Within r2SCAN+U, Li23CuMn4Cl32 (space group C2/m) is found to have a mass per unit volume of 2.40 g/cm³ and a signed distance to the hull of all other phases (positive above) of 11 meV atom⁻¹.